DFT results

monoclinic Ni8AgAu (P2/m) / r2SCAN / density of states within about 0.2 eV of the Fermi level 1.068 states/eV per atom / spin polarisation near the Fermi level -71.01 % / largest spin moment on one atom 0.825 μB
tetragonal Sr2RhCoSi2 (P-4m2), (001) biaxial strain, ε = +1.2% / r2SCAN / density of states within about 0.2 eV of the Fermi level 0.496 states/eV per atom / mean in-plane stress, positive in tension 1.637 GPa
Co2InGe (Fm-3m) / BEEF-vdW / density of states within about 0.2 eV of the Fermi level 0.445 states/eV per atom / mean Fermi velocity 4.669 10⁵ m/s / spin polarisation near the Fermi level 7.20 % / elastic constant C11 192.5 GPa / elastic constant C12 99.55 GPa / elastic constant C44 0.10 GPa
cubic CrRh3 (Pm-3m) / MN15-L (remark: doubtful) / density of states within about 0.2 eV of the Fermi level 1.038 states/eV per atom / mean Fermi velocity 4.732 10⁵ m/s / spin polarisation near the Fermi level 23.62 % / largest spin moment on one atom 3.486 μB
rhombohedral Al3Se4 (R-3m) / r2SCAN / density of states within about 0.2 eV of the Fermi level 0.169 states/eV per atom
hexagonal AsSb (P63/mmc) / LDA (VWN) / density of states within about 0.2 eV of the Fermi level 0.456 states/eV per atom / mean Fermi velocity 9.431 10⁵ m/s
orthorhombic HfPb2 (Cmcm) / r2SCAN (remark: doubtful) / density of states within about 0.2 eV of the Fermi level 0.362 states/eV per atom
orthorhombic Ca2CuO3 (Immm) / r2SCAN / density of states within about 0.2 eV of the Fermi level 0.113 states/eV per atom